Simulation summary

crystal, space group, measured, method, modulus of rigidity [GPa], Young's modulus of elasticity [GPa]
LuMgAlO4, "Pnma, no. 62", -, r²SCAN, 113, 283
theta-TaN, P-6m2, TaN (hexagonal): Young's modulus = 590 GPa, r²SCAN, 258, 625